When a (001)-oriented BiGaO3 surface in P2_1/c (7.5-Å-thick slab) is calculated with vdW-DF-C09, the ionization energy is 5.84 eV.
When a 2D slab of Mg2NiBr6 in C2/m (1L nanosheet) is calculated with LDA, the ionization energy is 6.83 eV.
When a (110)-oriented FrRbMnF6 surface in F-43m (6.3-Å-thick slab) is calculated with HSE06, the ionization energy is 9.13 eV.
When a (010)-oriented MgCd2O3 surface in Cc (10.4-Å-thick slab) is calculated with HISS, the ionization energy is 6.95 eV.
We ran N12 on a (100)-oriented UO3 surface in P2_12_12_1 (5.2-Å-thick slab) and found that its ionization energy is 7.66 eV.
When a (010)-oriented GaNbO4 surface in P2/c (5.6-Å-thick slab) is calculated with WC (remark: doubtful: the cells may differ in a second way, such as a distortion that only some of them made, so their differences needn't come from the stated change), the ionization energy is 7.46 eV.
We ran HISS on a (110)-oriented ordered CdS0.75Se0.25 surface in Pmn2_1 (10.9-Å-thick slab) and found that its ionization energy is 6.92 eV.
When the (11-20) surface of CsTiO6I in P312 (7.8 Å film) is calculated with PBEsol, the ionization energy is 7.44 eV.
We ran HSE06 on the (001) surface of pyrite-type FeTe2 in Pa-3 (6.2 Å film) (remark: doubtful: this k-mesh is coarse for a metal) and found that its ionization energy is 5.71 eV.
When a (11-20)-oriented BeHgS2 surface in R3m (3.7-Å-thick slab) is calculated with r2SCAN, the ionization energy is 6.52 eV.
We ran PBEsol+D3(BJ) on a 2D slab of Bi2O2ClBr in P4mm (2L) (remark: doubtful) and found that its ionization energy is 7.46 eV.
We ran TASK on a 2D slab of AsO2 in Pnma (2L) and found that its ionization energy is 9.17 eV.
When a (100)-oriented Tl2MnSnTe4 surface in I-42m (12.6-Å-thick slab) is calculated with r2SCAN (remark: not the ground state), the ionization energy is 5.42 eV.
We ran r2SCAN on a (11-20)-oriented MgCdHg2Te4 surface in R3m (11.5-Å-thick slab) and found that its ionization energy is 5.36 eV.
When the (11-20) surface of Hf2CN4 in P-3m1 (3.5 Å film) is calculated with optB88-vdW, the ionization energy is 5.16 eV.
We ran r2SCAN on a 2D slab of PbI2 in P3m1 (2L) and found that its ionization energy is 6.54 eV.